transition-state theory on optB88-vdW//r2SCAN+rVV10 gives the reaction tBuCOOH → O2CtBu* + H* (by O-H scission, opening one of the surface's Si-O bonds; tBuCOOH = pivalic acid) on amorphous SiO2 with 4.1 OH per nm² (1.45 nm² cell, gas at 10 Pa) (remark: r2SCAN+rVV10 missed its lab check on sticking probabilities; one patch of a glass that a learned potential made; the slab has a lower form; with estimated vibrations) a lg(k/s⁻¹) for the reaction starting from the adsorbed state, 250 °C of -1.4. transition-state theory on HSE06-D3(BJ)//r2SCAN+rVV10 predicts that the reaction Ru(PhEt)(Et-chd) → Ru(PhEt)* + Et-chd (Ru(PhEt)(Et-chd) = (1-ethyl-1,4-cyclohexadiene)(ethylbenzene)ruthenium) at a full inhibitor layer of acetylacetone (enol) (bound by Hacac + NH2* → C5H7O2* + NH3; 3.4 per nm²) on amorphous Si3N4 with 4.3 NH2 and 4.3 NH per nm² (1.16 nm² cell, gas at 10 Pa) (remark: not checked against measurements; crowded by its periodic images; from a constrained structure, not a true saddle; its edge-sharing tetrahedra may be unusually reactive; one patch of a glass that a learned potential made; the slab has a lower form; with estimated vibrations) has a lg(k/s⁻¹) for the reaction starting from the adsorbed state, 250 °C of -39.0.